Computed values

With one-shot HSE06 on r2SCAN+rVV10 orbitals and geometries, we obtain for an antipolar Pbca ZrO2 (100) slab in vacuum (6 cation layers) (indexed on a 10.1 × 5.3 × 5.1 Å cell, at +1.5% biaxial strain, bare) (remark: not checked against measurements; the k-mesh can miss a band edge) an average ionization potential of the two surfaces of 8.14 eV, an electron affinity referenced to the mean vacuum level of the two surfaces of 3.00 eV and a computed electronic band gap (counting any surface states) of 5.14 eV.

With one-shot HSE06 on r2SCAN+rVV10 orbitals and geometries, we obtain for a freestanding Hf0.5Zr0.5O2 membrane with (010) faces and 5 cation layers, derived from the polar oIII polymorph (Pca2_1) (polar axis c, Hf and Zr in alternate planes, bare) (remark: this method missed its lab check; the k-mesh can miss a band edge) an ionisation energy from the bulk band edge (face with the higher vacuum level) of 8.81 eV and an IE from the bulk valence band edge (lower-E_vac face) of 8.50 eV.

Calculations on a freestanding anatase-phase (I41/amd) TiO2 nanosheet with (112) faces and 6 cation layers (with 1 × (O replaced by 2 F) on each face per 29 Å² cell) with r2SCAN+rVV10 (remark: the same calculation in HSE06 missed its lab check; the k-mesh can miss a band edge) yield a mean bulk-based ionization potential (IP) of the top and bottom surfaces of 8.78 eV.

Calculations on a freestanding HfO2 membrane with (101) faces and 8 cation layers, derived from the polar oIII polymorph (Pca2_1) (polar axis c, with 1 HF taken up on each face per 36 Å² cell) with HSE06 on r2SCAN+rVV10 geometries (remark: this method missed its lab check; sensitive to the arrangement of H; the k-mesh can miss a band edge) yield a bulk-referenced IP on the positive side of the polarization of 7.32 eV and a bulk-based ionization potential (IP) of the negative polar face of 10.09 eV.

With one-shot HSE06 on r2SCAN+rVV10 orbitals and geometries, we obtain for a free-standing (-201) film of 6 cation layers cut from β (C2/m) Ga2O3 (indexed on a 12.2 × 3.0 × 5.8 Å cell, at -2% biaxial strain, bare) (remark: this method missed its lab check; the k-mesh can miss a band edge) a mean bulk-based ionization potential (IP) of the top and bottom surfaces of 9.22 eV.

Calculations on an unsupported w-AlN(11-20) film (P6_3mc, 10 cation layers) (with 4 H2O taken up on each face per 27 Å² cell) with one-shot HSE06 on r2SCAN+rVV10 orbitals and geometries (remark: not checked against measurements; some molecules are loosely bound and turn easily; sensitive to the arrangement of H; the k-mesh can miss a band edge) yield an average ionization potential of the two surfaces of 7.65 eV, an electron affinity referenced to the mean vacuum level of the two surfaces of 1.97 eV and a computed electronic band gap (counting any surface states) of 5.67 eV.